DFT results

Within r2SCAN+rVV10, BiCmCl6 (C2) is found to have a volume of 31.3 Å³/atom. Within r2SCAN, EuNi2Si2 (I4/mmm) is found to have a volume of 15.6 Å³/atom. A random alloy of Co2Mn0.5Ti0.5Sn (Fm-3m) was studied in r2SCAN, where its volume equals 13.6 Å³/atom. The random-alloy phase of Pb0.5Sn0.5O (P4/nmm) was studied in r2SCAN+rVV10, where its volume equals 18.6 Å³/atom. Within r2SCAN, the random-alloy phase of SrZr0.25Sn0.75O3 (I4/mcm) (remark: The cell didn't keep the structure that is given, since the atoms of one kind of site moved 0.32 Å together, so its values are those of a distorted form) is found to have a volume of 13.4 Å³/atom. Within r2SCAN, CaVO3 (C2/m) is found to have a volume of 10.7 Å³/atom. Within r2SCAN, a random alloy of Cu0.375Ag0.625GaS2 (I-42d) is found to have a volume of 20.4 Å³/atom. A random alloy of YV0.75Fe0.25O3 (Pnma) was studied in r2SCAN+U, where its volume equals 11.3 Å³/atom. Within r2SCAN, the random-alloy phase of HfN0.233C0.767 (Fm-3m) is found to have a volume of 12.3 Å³/atom. Within r2SCAN, the random-alloy phase of Lu0.75Bi0.25VO4 (I41/amd) is found to have a volume of 13.1 Å³/atom. Within r2SCAN, the random-alloy phase of Y0.9In0.1TaO4 (P2/c) is found to have a volume of 12.3 Å³/atom. Within r2SCAN+rVV10, the random-alloy phase of In0.625Ga0.375Se (P-6m2) is found to have a volume of 27.6 Å³/atom.